{"formula": "uranic oxide", "sg": "#19", "case": "P substituting for O (P_{O}) (site 1 of 3), site fraction 1/24", "xc": "DFT-r2SCAN", "net spin moment of the cell [μB]": 1, "largest spin moment on one atom [μB]": 0.749}
{"formula": "MgZnIn", "case": "(11-20) film, about 9 Å thick, with Tl for the outermost In", "xc": "DFT-HSE06", "density of states within about 0.2 eV of the Fermi level [states/eV per atom]": 0.304}
{"formula": "LaCu2Bi2S2O4", "sg": "C2/m", "case": "I substituting for S, 1 in 8", "xc": "DFT (LDA)", "density of states within about 0.4 eV of the Fermi level [states/eV per atom]": 0.281}
{"formula": "C15 HfMo2", "xc": "DFT-PBEsol", "density of states within about 0.4 eV of the Fermi level [states/eV per atom]": 0.578}
{"formula": "lanthanum bismuth oxide La2BiO2", "sg": "#139", "case": "neutral O monovacancy (V_{O}), periodic cell with 25 atoms", "xc": "DFT-r2SCAN", "mean outward shift of the defect site's first shell of neighbours [Å]": 0.259, "largest shift of a host atom [Å]": 0.270}
{"formula": "SrMgSn", "sg": "Pnma", "case": "(010) surface, 7.3 Å film", "xc": "DFT-HSE06", "remark": "doubtful: it includes the strain energy of another functional's geometry", "surface energy [J/m2]": 0.8}
{"formula": "Br5Cs2ITi (100)", "sg": "#107", "case": "15.3 Å thick", "xc": "DFT-r2SCAN", "surface energy [J/m2]": 0.1}
{"formula": "intermetallic CoZnSn", "case": "(100) film, ~10 Å thick, indexed on the ordered crystal's axes", "xc": "PBEsol+DMFT", "largest lasting moment of a d shell in the paramagnet [μB]": 0.419, "largest instantaneous moment of a d shell [μB]": 1.392, "mass enhancement of the quasiparticles": 1.499}